| compound | space group | system | functional | result |
|---|---|---|---|---|
| Sc<sub>4</sub>La<sub>3</sub>BiO<sub>12</sub> | P1 | (001) biaxial strain, ε = +2% | CAM-B3LYP | calculated bandgap energy 7.67 eV |
| Ta<sub>8</sub>Cd | I4/mmm | - | r2SCAN | density ρ 15.77 g/cm^3; mean NN distance 2.843 Å; unit cell dimension a 9.775 Å; c-axis lattice parameter 3.438 Å; average nearest-neighbor distance at the 8-coordinate Cd site 2.915 Å |